With DFT (r2SCAN), we obtain for the (100) surface plane of cadmium metal (Cd) [I4/mmm, tetragonal] (slab thickness = 13.4 Å) a density of states within about 0.2 eV of the Fermi level of 0.326 states/eV per atom.
Calculations on the (010) surface of CaV2O6 [C2/m] (5.5 Å film) with DFT (PBE) yield an ionization energy of 7.45 eV.
With MACE-MPA-0 (machine-learned potential), we obtain for neutral Sb on the Ge site in GST-124 (GeSb2Te4) [R3m, rhombohedral] (vs. pure elements, 28 atoms/cell) (remark: doubtful: it includes the strain energy of another functional's geometry) a formation energy of 0.06 eV.
Calculations on ordered Cd0.5Mg0.5Al0.5Ga1.5O4 [R3m, rhombohedral] with DFT (PBEsol) yield a mean electron effective mass of 0.26 m_e.
Calculations on TaWN2 [P3m1] with SevenNet-l3i5 (machine-learned potential) yield a formation energy of -0.41 eV/atom.
Calculations on the (10-10) surface plane of SrMg2 Laves phase (slab thickness = 11.1 Å) with DFT (PBE) (remark: doubtful: it includes the strain energy of another functional's geometry) yield a surface energy of 0.53 J/m2.
With HSE06@PBE, we obtain for the (100) surface plane of In2AlN3 [Cmc2_1, orthorhombic] (slab thickness = 15.4 Å) an ionization energy of 5.98 eV.
With revPBE+D3(BJ), we obtain for the (11-20) surface of CaAl2Ge2 [P-3m1] (6.3 Å film) a work function of 3.94 eV.